Calculations on antisite Si on the C sublattice complexed with a vanadium-on-Si substitution in 4H-SiC in P6₃mc (4H polytype, charge -1, spin 1, on the quasi-cubic site of C and the quasi-cubic site of Si, about C3v symmetry, nucleus: Si with 3 C at 1.88 to 1.89 Å and 1 Si at 2.17 Å, 3.78 Å from the atom with the most spin, mean of 3 alike) with PBEsol on HSE06 geometries (remark: the isotropic part lacks core polarization) yield an isotropic part of the ²⁹Si hyperfine tensor of -14.2 MHz and a silicon-29 dipolar hyperfine coupling constant (A∥ − A_iso)/2 of -0.87 MHz.
Calculations on a Ti atom (bonded to 4 I, and to O of the surface) of intact adsorbed TiI4 on Si(100)-(2×1), with one OH and one H on each dimer, and every OH on the same side of the row (coverage 0.85 per nm²) with r2SCAN on r2SCAN+rVV10 geometries (remark: the surface is metastable, as it has a lower form) yield an atoms-in-molecules (AIM) charge on Ti in the ground state of 1.72 e.
Calculations on the aqueous cleavage of the Si-Si bond of SiF3-SiF3 (a cluster model of silicon) by HF (3 further explicit waters, etchant at 1 mol/L, an alternative to the lowest path found, associative path) with PBE0-D3(BJ)/SMD//B3LYP-D4 (remark: this method missed its lab check; rough, as a constrained structure stands in for a saddle) yield an effective activation Gibbs energy at 25 °C (maximum rise above the lowest preceding minimum, reactants included) of 85.3 kJ/mol.
With r2SCAN on HSE06 geometries, we obtain for a Sr-on-La substitution complexed with an O vacancy (SrLa–VO) in hexagonal La₂O₃ (charge 0, spin 1/2, on the O site with 6 La at a mean 2.73 Å, about Cs symmetry, nucleus: O with 4 La at 2.30 to 2.45 Å, 2.3 Å from the atom with the most spin) (remark: in a test radical the isotropic part was over 25% off the all-electron value) an isotropic part of the ¹⁷O hyperfine tensor of -5.18 MHz and an anisotropic part b of the ¹⁷O hyperfine interaction (A∥ = a_iso + 2b) of -0.75 MHz.
Calculations on the etch step *Al + *NH + HCl(g) + H2O(g) → *Al-Cl + *NH-H + H2O(g) (HCl splitting its H-Cl bond over Al and NH, with H2O as the proton's relay) on AlN(101̄0) with each topmost Al capped by one NH₂ and each topmost N by one H (in-plane cell area of 0.93 nm²) with r2SCAN+rVV10 (remark: not checked against measurements) yield a relative energy of the separated products (separated reactants = 0) of 1.54 eV.
With DD-PBE0 on HSE06 geometries, we obtain for a Sr-on-Hf substitution complexed with a Ta-on-Hf substitution (SrHf–TaHf) in monoclinic HfO₂ (charge -2, spin 1/2, about C1 symmetry, nucleus: Sr with 7 O at 2.28 to 2.47 Å, part of the defect, 3.32 Å from the atom with the most spin) (remark: the isotropic part lacks core polarization) an isotropic ⁸⁷Sr hyperfine coupling constant of -0.05 MHz and a ⁸⁷Sr anisotropic hyperfine coupling b (A∥ = a + 2b) of -0.10 MHz.
With DFT (LDA), we obtain for zinc blende AlN co-doped with 8.33% Sr and 8.33% Ge on the cation sites (relaxed lattice parameters and positions (zero stress), one Al₄₀Sr₄Ge₄N₄₈ SQS, no configurational averaging) (remark: not checked against measurements) an a-axis lattice constant of 4.436 Å.
With DFT-PBEsol, we obtain for the band of the bend of OH bonded to two Al (the highest in wavenumber of 3 such; one mode per cell) at the reacting site after the step O-SiMe3* + TiCl4 → O-TiCl3* + SiMe3Cl (earlier: SiMe3(NMe2) binds at O-H and loses NMe2 as HNMe2) on hydroxyl-terminated α-Al₂O₃(0001) (15.3 μ-OH/nm²) (simulation cell of 1.4 nm²) (remark: such values missed their lab check in r2SCAN+rVV10; the product may have lower forms) a harmonic frequency ω of 947 1/cm.
With HISS, we obtain for interstitial-type O defect near the boundary of non-crystalline Al₂O₃ on non-crystalline InGaZnO₄ (1.5 Å into the amorphous InGaZnO4 from interface 2, bonded to 1 In + 2 O at charge +2, bonded to 1 Al + 1 Ga + 1 In + 1 Zn at charge -2, Fermi level at the VBM of amorphous InGaZnO4, against O2 molecules) (remark: one site in one model; not checked against measurements) an E_f (q = +1) of -1.31 eV and an E_f (q = 0) of 0.87 eV.
Calculations on an O atom (bonded to 2 Hf at 1.90 to 2.03 Å with an angle of 127°; 4.1 Å from the defect's centre; 2.4 Å into the amorphous HfO2 from the interface) at an O vacancy (charge +1; spin moment 1 μB; 3.2 Å into the amorphous HfO2 from the interface) in a stack of Si(001)–HfO₂ interface with HSE06 ΔSCF (remark: atoms' shifts narrowly missed their lab check; one small model of the interface; the mean of any spin-split line; not converged with the cell's size) yield an O 1s chemical shift relative to the same atom in the absence of the defect of 0.58 eV.
With transition-state theory with Eckart tunneling on ωB97M-V//ωB97X-D3(BJ), we obtain for the gas-phase protolysis WF6 + CH3CH2OH → W(CH3CH2O)F5 + HF (remark: this method missed its lab check on rates) a log10 of the reaction efficiency k/k_coll at 100 °C in the high-pressure limit of -12.5, a log10 of the reaction efficiency k/k_coll at 200 °C in the high-pressure limit of -11.0, a log10 of the reaction efficiency k/k_coll at 300 °C in the high-pressure limit of -10.0 and a log10 of the reaction efficiency k/k_coll at 400 °C in the high-pressure limit of -9.3.
Calculations on a Ga vacancy with added H near the interface of Al2O3 on As-terminated In0.5Ga0.5As(001) (5.4 Å into the In0.5Ga0.5As from interface 1, the upper As-terminated (001) face of In0.5Ga0.5As against Al2O3) with TASK (remark: one site in one model; one charge is only metastable; includes a wider rearrangement of the stack; the same calculation in HSE06 missed its lab check) yield a thermodynamic charge transition level ε(+2/+1) referenced to the In₀.₅Ga₀.₅As valence band maximum of -0.02 eV and a thermodynamic charge transition level ε(+2/0) referenced to the In₀.₅Ga₀.₅As valence band maximum of -0.01 eV.
Calculations on a normal Si–Si bond plus one extra H atom near the interface of SiO₂ with strain-relaxed Si₀.₂₅Ge₀.₇₅(001) (0.7 Å from interface 2 on the Si₀.₂₅Ge₀.₇₅ side) with HISS (remark: one site in one model; the passivant doesn't stay bonded at the defect; the defect moves or rebonds away from this site; its rebonding leaves an atom further out short of a bond; the same calculation in HSE06 missed its lab check) yield a thermodynamic charge transition level ε(+1/-1) referenced to the Si₀.₂₅Ge₀.₇₅ valence band maximum of 0.60 eV.
Calculations on the band of the O-H stretch of OH bonded to Si (one mode per cell) at the reacting site before the step Ga-O-H* + HfCl4 → Ga-O-HfCl3* + HCl (earlier: GaMe3 binds at O-H and loses Me as CH4, then H2O replaces the grafted group's Me with OH, releasing CH4 (twice)) on α-cristobalite SiO2(101) with 4.9 single silanols per nm² (1.6 nm² cell) with r2SCAN+rVV10 (remark: not checked against measurements) yield an infrared band strength per cell for out-of-plane polarisation of 4.8 km/mol.
Calculations on substitutional B complexed with substitutional Si (BGe–SiGe) in diamond-cubic Ge in Fd3̄m (C3v-symmetric defect of charge -1, computed at the measured unit-cell dimensions) with DFT-HSE06 yield a B–Si bond length at the defect (64-site supercell, single k-point) of 2.085 Å.
Calculations on a free-standing (101) nanofilm (thickness 1.83 nm) of TiAl₃ in I4/mmm (D0_22, 21-layer slab, both surfaces Al-terminated, cleavage plane 0.87 Å above the next Al plane, T = 300 K, transport along [010]) with DFT-r2SCAN (remark: not checked against measurements) yield a conductance per unit width in the ballistic limit of 10.1 G₀/nm, an area-normalized ballistic conductance of 0.427 ×10¹⁵ S/m², a per-area ballistic conductance ratio (G/A)/(G/A)_bulk of 0.775 and a bulk-normalized conductivity (CRTA, same τ as bulk) of 0.633.
Calculations on the band of the rock of NH2 bonded to Si (one mode per cell) at the reacting site before the step N-HfCl3* + N2H4 → N-HfCl2(NHNH2)* + HCl (earlier: HfCl4 binds at N-H and loses Cl as HCl) on β-Si₃N₄(0001) functionalized with NH₂ at 6.0/nm² and NH at 6.0/nm² (simulation cell of 1.5 nm²) with rev-vdW-DF2 (remark: such values missed their lab check in r2SCAN+rVV10; less sure, as it couples to atoms that were held) yield a harmonic frequency ω of 794 1/cm.
With HSE06 at r2SCAN's lattice, we obtain for a Be-on-Ga substitution complexed with antisite Ga on the As sublattice (BeGa–GaAs) in zinc-blende GaAs (trigonal C_3v center, charge q = -1) a Be–As separation averaged over 3 neighbours of the defect's beryllium atom (64-site supercell, single-k-point sampling) of 2.213 Å.
With r2SCAN with semicore states, we obtain for an In atom (bonded to 6 O at 2.09 to 2.58 Å) in amorphous indium gallium oxide with an atomic In:Ga ratio of 1:2 (undefected host, quenched structure no. 4) (remark: such values missed their lab check, which had only other elements; a learned potential made the glass) a ¹¹⁵In quadrupolar coupling constant C_Q of 320 MHz.
With DFT-r2SCAN, we obtain for an additional O atom in a-Ta₃₉Al₁₄N₄₇ (not ZPE-corrected, mean across cells) (remark: not checked against measurements; a most stable site has a host atom moved to another place, and a lower one may have been missed; the glass itself settled at a site, which makes this unsure; a learned potential made the glass) a solution energy E_sol at the lowest-energy site (per atom, referenced to triplet O₂ gas) of -4.72 eV.
With r2SCAN ΔSCF on HSE06 geometries, we obtain for an O atom (bonded to 2 Hf at 1.95 to 2.06 Å with an angle of 107°; 2.0 Å from the defect's centre; 3.1 Å into the amorphous HfO2 from the SiO2/HfO2 interface nearest the channel's upper face) at an O vacancy (charge +2; 4.5 Å into the amorphous HfO2 from the SiO2/HfO2 interface nearest the channel's upper face) in a stack of HfO₂/SiO₂ on a (001)-oriented silicon substrate (remark: atoms' shifts narrowly missed their lab check; one small model of the interface; includes a wider rearrangement of the stack; a final state kept from drawing electrons into an empty level; without the defect, a final state kept from drawing electrons into an empty level) an O 1s chemical shift relative to the same atom in the absence of the defect of -0.68 eV.
Calculations on the reaction O-H* + InMe3 → O-InMe2* + CH4 (first ligand exchange) on hydroxylated (110) face of rutile SnO₂ with 4.7 terminal OH and 4.7 bridging OH per nm² (surface supercell of 1.29 nm²) with r2SCAN+rVV10 (remark: this method missed its lab check on barriers; other bonds change too; sensitive to the slab's thickness) yield an activation energy with respect to the adsorbed reactant of 0.20 eV, an apparent activation energy (TS relative to the separated reactants) of -0.69 eV, a barrier for the back reaction of the adsorbed products of 1.72 eV and an overall activation energy, largest rise from any state to a later one, with desorption included of 0.20 eV.
With r2SCAN+rVV10 + harmonic transition-state theory on rescaled rev-vdW-DF2 geometries and vibrations, we obtain for inward diffusion of Cl at the Al/Ni-terminated NiAl(110) surface (1.4 Cl atoms/nm², from its most stable site on the surface to that 2.15 to 4.3 Å deep) (remark: not checked against measurements; the saddle leads to a state with a displaced host atom) a rate constant at 200 °C expressed as log₁₀(k/s⁻¹) of -68.4, a rate constant at 300 °C expressed as log₁₀(k/s⁻¹) of -54.4 and a rate constant at 400 °C expressed as log₁₀(k/s⁻¹) of -44.5.
With r2SCAN with HSE06 band edges, we obtain for Se on O's site in MgAl2O4 spinel in Fd-3m (remark: a further charge may be stable) a highest thermodynamically stable charge state of 4 e and a lowest stable net charge of 0.00 e.